DFT results

formula	space group	observed	theory	result
InGa4As3Sb2	Cm	-	DFT (PBE)	crystallographic density Dx 5.235 g cm⁻³; mean nearest-neighbour distance 2.547 angstrom; unit-cell parameter a 14.13 angstrom; cell length b 4.264 angstrom; c-axis lattice parameter 10.43 angstrom; β (conventional cell) 119.6 degrees
MgAgLuB6	Amm2	-	DFT (PBEsol)	crystallographic density Dx 6.752 g cm⁻³; mean nearest-neighbour distance 2.018 angstrom; unit-cell parameter a 3.659 angstrom; cell length b 3.132 angstrom; c-axis lattice parameter 15.97 angstrom; average distance from Mg to its 12 nearest neighbors 2.555 angstrom
Ag2Au3In5	Pm	-	DFT (r2SCAN)	crystallographic density Dx 10.58 g cm⁻³; mean nearest-neighbour distance 2.818 angstrom; unit-cell parameter a 6.830 angstrom; cell length b 3.932 angstrom; c-axis lattice parameter 8.531 angstrom; β (conventional cell) 108.9 degrees
Y2Sc2AlInN6	P2/m	-	DFT (PBEsol)	crystallographic density Dx 5.637 g cm⁻³; mean nearest-neighbour distance 2.258 angstrom; unit-cell parameter a 5.651 angstrom; cell length b 3.277 angstrom; c-axis lattice parameter 7.851 angstrom; β (conventional cell) 90.21 degrees
ordered Al0.5In0.5	P4/mmm	-	DFT (r2SCAN)	crystallographic density Dx 5.534 g cm⁻³; mean nearest-neighbour distance 3.072 angstrom; average distance from Al to its 12 nearest neighbors 3.115 angstrom; average distance from In to its 12 nearest neighbors 3.115 angstrom
Li4AgAuF10	Amm2	-	DFT (PBE)	crystallographic density Dx 3.618 g cm⁻³; mean nearest-neighbour distance 1.889 angstrom; unit-cell parameter a 9.744 angstrom; cell length b 4.722 angstrom; c-axis lattice parameter 10.43 angstrom; average distance from Ag to its 4 nearest neighbors 1.966 angstrom
Si2GeC	P-4m2	-	DFT (r2SCAN)	crystallographic density Dx 3.881 g cm⁻³; mean nearest-neighbour distance 2.074 angstrom; average distance from C to its 4 nearest neighbors 1.999 angstrom; average distance from Ge to its 4 nearest neighbors 2.299 angstrom
HfZr2S3	R32	-	DFT (PBE)	crystallographic density Dx 7.168 g cm⁻³; mean nearest-neighbour distance 2.626 angstrom; unit-cell parameter a 5.946 angstrom; c-axis lattice parameter 10.38 angstrom; average distance from Hf to its 6 nearest neighbors 2.624 angstrom; average distance from Zr to its 6 nearest neighbors 2.634 angstrom
In2Al2P3As	Pmm2	-	DFT (PBE)	crystallographic density Dx 3.885 g cm⁻³; mean nearest-neighbour distance 2.454 angstrom; unit-cell parameter a 4.075 angstrom; cell length b 8.181 angstrom; c-axis lattice parameter 5.787 angstrom; average distance from In to its 4 nearest neighbors 2.581 angstrom
As2SSeBrCl	Pm	-	PBE+D3(BJ)	crystallographic density Dx 4.396 g cm⁻³; mean nearest-neighbour distance 2.498 angstrom; unit-cell parameter a 8.015 angstrom; cell length b 3.696 angstrom; c-axis lattice parameter 9.595 angstrom; β (conventional cell) 91.00 degrees
Na4InVO6	Cm	-	DFT (PBEsol)	crystallographic density Dx 3.292 g cm⁻³; mean nearest-neighbour distance 1.980 angstrom; unit-cell parameter a 6.406 angstrom; cell length b 11.42 angstrom; c-axis lattice parameter 4.879 angstrom; β (conventional cell) 90.14 degrees
In2Ga3AlSbAs5	Cm	-	DFT (PBEsol)	crystallographic density Dx 5.238 g cm⁻³; mean nearest-neighbour distance 2.507 angstrom; unit-cell parameter a 15.47 angstrom; cell length b 4.140 angstrom; c-axis lattice parameter 9.917 angstrom; β (conventional cell) 106.1 degrees
V10B4PbSi	I422	-	DFT (PBEsol)	crystallographic density Dx 6.976 g cm⁻³; mean nearest-neighbour distance 2.185 angstrom; unit-cell parameter a 5.840 angstrom; c-axis lattice parameter 11.00 angstrom; average distance from Si to its 10 nearest neighbors 2.519 angstrom; average distance from Pb to its 10 nearest neighbors 2.641 angstrom
SbBr3	C2/m	SbBr3 (phase not stated): density 4.35 g/cm³ (298 K)	PBE+D3(BJ)	crystallographic density Dx 4.426 g cm⁻³; mean nearest-neighbour distance 2.824 angstrom; unit-cell parameter a 6.983 angstrom; cell length b 12.10 angstrom; c-axis lattice parameter 6.816 angstrom; β (conventional cell) 109.7 degrees
Cd3TeSe2	Cmc21	-	DFT (r2SCAN)	crystallographic density Dx 5.574 g cm⁻³; mean nearest-neighbour distance 2.688 angstrom; unit-cell parameter a 4.439 angstrom; cell length b 23.06 angstrom; c-axis lattice parameter 7.247 angstrom; average distance from Te to its 4 nearest neighbors 2.812 angstrom
ScZr4AlN2	P-6m2	-	DFT (PBEsol)	crystallographic density Dx 5.698 g cm⁻³; mean nearest-neighbour distance 2.462 angstrom; unit-cell parameter a 3.236 angstrom; c-axis lattice parameter 14.94 angstrom; average distance from Zr to its 3 nearest neighbors 2.251 angstrom
BaSrZrRuO6	Pmmm	-	DFT (PBEsol)	crystallographic density Dx 6.441 g cm⁻³; mean nearest-neighbour distance 2.164 angstrom; unit-cell parameter a 4.031 angstrom; cell length b 5.709 angstrom; c-axis lattice parameter 5.750 angstrom; average distance from Sr to its 12 nearest neighbors 2.844 angstrom
SrAg4Au	P-6m2	-	DFT (PBE)	crystallographic density Dx 8.940 g cm⁻³; mean nearest-neighbour distance 2.933 angstrom; unit-cell parameter a 5.716 angstrom; c-axis lattice parameter 4.700 angstrom; average distance from Ag to its 6 nearest neighbors 2.864 angstrom; average distance from Au to its 6 nearest neighbors 2.874 angstrom
ordered Sn0.5Si0.5O2	I41/amd	-	DFT (PBEsol)	crystallographic density Dx 5.451 g cm⁻³; mean nearest-neighbour distance 1.713 angstrom; unit-cell parameter a 6.495 angstrom; c-axis lattice parameter 6.088 angstrom; average distance from Sn to its 8 nearest neighbors 2.181 angstrom
ordered Ba0.1Sr0.1Ca0.8	P4/m	-	DFT (PBEsol)	crystallographic density Dx 2.094 g cm⁻³; mean nearest-neighbour distance 3.861 angstrom; unit-cell parameter a 8.772 angstrom; c-axis lattice parameter 5.622 angstrom; average distance from Sr to its 12 nearest neighbors 3.934 angstrom; average distance from Ba to its 12 nearest neighbors 3.975 angstrom
Si2AsP3O14	P1	-	DFT (PBEsol)	crystallographic density Dx 3.793 g cm⁻³; mean nearest-neighbour distance 1.581 angstrom; unit-cell parameter a 4.378 angstrom; cell length b 6.373 angstrom; c-axis lattice parameter 7.246 angstrom; average distance from P to its 4 nearest neighbors 1.539 angstrom
KAlTe2	I4/mcm	-	DFT (PBEsol)	crystallographic density Dx 4.294 g cm⁻³; mean nearest-neighbour distance 2.850 angstrom; unit-cell parameter a 8.490 angstrom; c-axis lattice parameter 6.894 angstrom; average distance from Al to its 4 nearest neighbors 2.651 angstrom
Cu2Ti3CrS8	R-3m	-	DFT (PBEsol)	crystallographic density Dx 4.046 g cm⁻³; mean nearest-neighbour distance 2.268 angstrom; unit-cell parameter a 6.920 angstrom; c-axis lattice parameter 17.20 angstrom; average distance from Ti to its 6 nearest neighbors 2.421 angstrom; average distance from Cr to its 6 nearest neighbors 2.382 angstrom
In3Ga3Te5Se	Pm	-	DFT (PBE)	crystallographic density Dx 6.320 g cm⁻³; mean nearest-neighbour distance 2.950 angstrom; unit-cell parameter a 7.343 angstrom; cell length b 4.364 angstrom; c-axis lattice parameter 10.42 angstrom; β (conventional cell) 90.64 degrees
Lu2TaNbO8	Immm	-	DFT (r2SCAN)	crystallographic density Dx 8.095 g cm⁻³; mean nearest-neighbour distance 2.014 angstrom; unit-cell parameter a 6.403 angstrom; cell length b 6.851 angstrom; c-axis lattice parameter 7.032 angstrom; average distance from Ta to its 6 nearest neighbors 2.009 angstrom
Ta3CN2	R32	-	DFT (r2SCAN)	crystallographic density Dx 14.70 g cm⁻³; mean nearest-neighbour distance 2.235 angstrom; unit-cell parameter a 5.147 angstrom; c-axis lattice parameter 8.613 angstrom; average distance from N to its 6 nearest neighbors 2.237 angstrom; average distance from C to its 6 nearest neighbors 2.236 angstrom
CuPt	P4/mmm	CuPt (rhombohedral mineral, R-3m): density 15.63 g/cm³ (calculated from X-ray cell)	DFT (PBE)	crystallographic density Dx 15.46 g cm⁻³; mean nearest-neighbour distance 2.668 angstrom; average distance from Pt to its 12 nearest neighbors 2.701 angstrom; average distance from Cu to its 12 nearest neighbors 2.701 angstrom
AlGa5As6	P31m	-	DFT (PBEsol)	crystallographic density Dx 4.965 g cm⁻³; mean nearest-neighbour distance 2.459 angstrom; unit-cell parameter a 6.946 angstrom; c-axis lattice parameter 6.606 angstrom; average distance from Ga to its 4 nearest neighbors 2.464 angstrom; average distance from Al to its 4 nearest neighbors 2.459 angstrom
Mg4Zn3CdTe8	R3m	-	DFT (PBEsol)	crystallographic density Dx 4.722 g cm⁻³; mean nearest-neighbour distance 2.689 angstrom; unit-cell parameter a 8.899 angstrom; c-axis lattice parameter 21.94 angstrom; average distance from Cd to its 4 nearest neighbors 2.798 angstrom; average distance from Zn to its 4 nearest neighbors 2.667 angstrom
BiAsAl2O6	Pm	-	DFT (PBE)	crystallographic density Dx 6.173 g cm⁻³; mean nearest-neighbour distance 1.879 angstrom; average distance from Bi to its 3 nearest neighbors 2.272 angstrom; average distance from As to its 3 nearest neighbors 1.871 angstrom
Rb2In2Br3F3	R3m	-	DFT-LDA	crystallographic density Dx 4.654 g cm⁻³; mean nearest-neighbour distance 2.495 angstrom; unit-cell parameter a 7.188 angstrom; c-axis lattice parameter 16.68 angstrom; average distance from Rb to its 3 nearest neighbors 3.107 angstrom
CuNi3Al4	Im-3m	-	DFT (PBE)	crystallographic density Dx 5.832 g cm⁻³; mean nearest-neighbour distance 2.523 angstrom; unit-cell parameter a 5.828 angstrom; average distance from Ni to its 8 nearest neighbors 2.523 angstrom; average distance from Cu to its 8 nearest neighbors 2.523 angstrom